orthorhombic MnFeGe (#59) by DFT (LDA) -> net moment 1.59 μB/atom